DFT results

Q: What does DFT-r2SCAN give for Hf5Ru4Ag (P4/mmm)?
A: The average partial charge on hafnium by Bader partitioning is 1.54 e, the average partial charge on ruthenium by Bader partitioning is -1.63 e and the average partial charge on silver by Bader partitioning is -1.18 e.

Task: estimate the DFT-r2SCAN result for Na4CdGe2Se6 (C2).
Answer: average partial charge on sodium by Bader partitioning 0.86 e, average partial charge on cadmium by Bader partitioning 0.92 e, average partial charge on germanium by Bader partitioning 0.81 e and average partial charge on selenium by Bader partitioning -1.00 e